Computed values

PBEsol gives trigonal ZnHg2SSe2 (No. 156) an electronic DOS in a window of about ±0.2 eV centered on the Fermi energy of 0.428 states/eV per atom.
vdW-DF-C09 gives NiCo2Ge2 (P4/mbm) an electronic DOS in a window of about ±0.2 eV centered on the Fermi energy of 0.705 states/eV per atom.
HISS gives AlBi2Se4 (R-3m) an electronic DOS in a window of about ±0.2 eV centered on the Fermi energy of 0.303 states/eV per atom.
PBEsol predicts that tetragonal Ge5C3 (No. 115) has an electronic DOS in a window of about ±0.2 eV centered on the Fermi energy of 0.247 states/eV per atom.
r2SCAN gives Co4Ga (I4/m) (-2.4% biaxial strain in the (001) plane) an electronic DOS in a window of about ±0.2 eV centered on the Fermi energy of 0.647 states/eV per atom, a spin polarisation near the Fermi level of -53.45 % and a largest local magnetic moment (spin contribution) of 1.755 μ_B.
r²SCAN+rVV10 predicts that NbW2S2Se4 (P3m1) has an electronic DOS in a window of about ±0.2 eV centered on the Fermi energy of 0.349 states/eV per atom.
PBEsol predicts that monoclinic Ru2NiCu5 (No. 12) (pressurized to 20 GPa) has an electronic DOS in a window of about ±0.2 eV centered on the Fermi energy of 0.764 states/eV per atom.
LDA predicts that trigonal Sn2ZnSb2 (No. 156) has an electronic DOS in a window of about ±0.2 eV centered on the Fermi energy of 0.468 states/eV per atom.